Computed values

At the r²SCAN+rVV10 level, C<sub>10</sub>H<sub>9</sub>N<sub>3</sub>O<sub>2</sub> (P-1, triclinic) shows a N 2p electron count per atom (filled states) of 2.7 and a barycentre of the filled part of the N 2p band referenced to the valence band edge E<sub>v</sub> of -5.45 eV.

At the r²SCAN level, Co4Al11 (P-1) (remark: metallic, and in good metals electrons carry most of the heat) shows a B/G of 1.99, a longitudinal sound velocity of 7.25 km s⁻¹, a shear sound velocity of 3.98 km s⁻¹, a mean sound velocity v<sub>m</sub> of 4.43 km s⁻¹, a Debye temperature of 555 K and a κ<sub>L</sub>,min of 1.5 W m⁻¹ K⁻¹.

At the r²SCAN+rVV10 level, Er<sub>6</sub>NiI<sub>10</sub> (P-1, triclinic) shows an elastic stiffness C11 of 51.9 GPa, an elastic stiffness C12 of 10.4 GPa, an elastic stiffness C13 of 10.5 GPa, an elastic stiffness C22 of 52.9 GPa, an elastic stiffness C23 of 11.1 GPa and an elastic stiffness C33 of 47.1 GPa.

According to r²SCAN+rVV10, C12H15Cl2O4P (P21) has an electron m* (∥ b) of 4.7 m_0 and a conduction-band effective mass along the bc-plane normal of 18 m_0.

At the r²SCAN+rVV10 level, SbSe (C2/m, monoclinic) shows a color coordinate L* of 71, a colour parameter a* of 0.00, a CIELAB b* of -3 and a colour coordinate C* (CIELAB) of 3.

According to r²SCAN, Sc<sub>4</sub>Au<sub>2</sub>O (I4/mmm, tetragonal) has a bulk elastic modulus of 110 GPa.

According to r²SCAN+U, 3R-AgCrO<sub>2</sub> has an effective mass of conduction electrons within the a–b plane of 1.3 m_0 and a m<sub>e</sub>*[001] of 0.54 m_0.

At the HSE06 level, Sr(N<sub>3</sub>)Br (P2<sub>1</sub>/m, monoclinic) shows a theoretical band-gap energy of 5.20 eV.

According to r²SCAN+rVV10, CsTl<sub>2</sub>ScI<sub>6</sub> (R3, rhombohedral) has an I 5p electron count per atom (filled states) of 5.4 and a barycentre of the filled part of the I 5p band referenced to the valence band edge E<sub>v</sub> of -1.54 eV.

According to r²SCAN, VNi (Pmma, orthorhombic) has a Weiss constant θ of -279 K.

According to r²SCAN, Pt<sub>4</sub>CuAl<sub>3</sub> (I4/mmm, tetragonal) has an EFG V<sub>zz</sub> (Cu) of -2.56 ×10²¹ V/m², a (V<sub>xx</sub> − V<sub>yy</sub>)/V<sub>zz</sub> at the Cu site of 0.00, a Cu quadrupolar coupling magnitude of 13.6 MHz and a frequency of the uppermost Cu NQR line of 6.80 MHz.

At the r²SCAN+U+rVV10 shifted to the HSE06 gap level, RbTiSnCl<sub>6</sub> (C2, monoclinic) shows a direct absorption edge (α = 1 μm⁻¹) of 2.77 eV, a theoretical energy difference ΔE (absorption onset minus band gap) of 0.05 eV, a direct absorption edge (α = 10 μm⁻¹) of 3.48 eV, a linear absorption coefficient (direct transitions, 589 nm) of 0.00 per μm and a photovoltaic efficiency limit of a 0.5 μm film from direct optical transitions of 4.7 %.

At the r²SCAN+rVV10 shifted to the HSE06 gap level, Li3At2Cl (Imm2) shows a refractive index in the long-wavelength limit of 1.87, an optical dielectric constant of 3.49, a refractive index at a wavelength of 589 nm of 1.92, an optical birefringence (λ → ∞) of 0.008, a birefringence (λ = 589 nm) of 0.009 and a V<sub>d</sub> of 23.

According to r²SCAN + SOC, L21 Zr<sub>2</sub>TiAl has a spin magnetization of 0.38 T.

At the r²SCAN level, Nb<sub>2</sub>CoRh<sub>5</sub> (Amm2, orthorhombic) shows a ħω_p of 3.47 eV, a square root of the mean-square Fermi velocity of 3.46 ×10⁵ m/s, a ρλ of 15.2 ×10⁻¹⁶ Ω m², a minimum plasma frequency of 2.83 eV, a largest principal plasma frequency of 4.21 eV and a best-axis ρλ of 10.3 ×10⁻¹⁶ Ω m².

According to HSE06, NaBaPdF<sub>6</sub> (C2, monoclinic) has a maximum absolute site-projected moment within Pd spheres of 0.62 μB and a maximum absolute site-projected moment within F spheres of 0.11 μB.